DFT results

Calculations on Fe2Ge4La3 (#12) (+3.6% [100]/[010] shear strain) with PBEsol yield a calculated electronic band gap of 0.0 eV.
Calculations on Ag2BaMgO8V2 (#147) (+1.6% axial strain in the [0001] direction) with PBEsol yield a ΔE vs. the undeformed cell of 0.722 meV/atom and an applied uniaxial stress (σ > 0 for tension) of 1.288 GPa.
Calculations on ScAuNiGa (P63mc) with PET-OMat-S (machine-learned potential) yield a lowest zone-centre optic mode frequency (negative when imaginary) of 67.77 cm-1.
With r²SCAN, we obtain for Cr2Ir (#227) ((001)-plane biaxial strain: -0.5%) a cell volume per atom of 12 A^3/atom.
Calculations on Mo2S7SeSn2 (#156) (at 1 GPa) with HSE06 (remark: doubtful: the average over energy may be far from the value at the Fermi level itself, and can even change the other way) yield a N(E) within ~0.4 eV of E_F of 0.211 states/eV per atom.
With r²SCAN, we obtain for HfO4Zr (#47) a density ρ of 7.308 g cm⁻³, an avg. NN distance r_NN of 2.087 Å, a unit-cell parameter a of 3.233 Å, a lattice parameter b of 6.849 Å, a cell parameter along the c axis of 6.850 Å and a ⟨d_NN⟩ (Hf site, 6-fold coordination) of 2.088 Å.
With r²SCAN, we obtain for Fe3Pd5 (Cmmm) (spins ferromagnetic) a cell volume per atom of 14 A^3/atom.
Calculations on Cu2ZnGeS4 (Ama2) with MACE-MPA-0 (machine-learned potential) yield an E_f of -0.5 eV atom⁻¹.